Calculations on SnSi (I-4m2, No. 119) with r²SCAN (remark: doubtful: it includes the strain energy of another functional's geometry) yield a ΔE_mix vs. I41/amd Sn and I41/amd Si of 191.9 meV per atom.
Calculations on SnSi3 (P-4m2, No. 115) with rSCAN (remark: doubtful: the cell and its end members may not have kept one structure) yield a ΔE_mix vs. I41/amd Sn and I41/amd Si of 212.0 meV per atom.
Calculations on Sn3Si5 (I-42m, No. 121) with vdW-DF-cx (remark: doubtful: the cell and its end members may not have kept one structure) yield a ΔE_mix vs. I41/amd Sn and I41/amd Si of 173.8 meV per atom.
Calculations on Sn7Si (I-42m, No. 121) with GGA-PBEsol (remark: doubtful: it includes the strain energy of another functional's geometry) yield a ΔE_mix vs. I41/amd Sn and I41/amd Si of 53.49 meV per atom.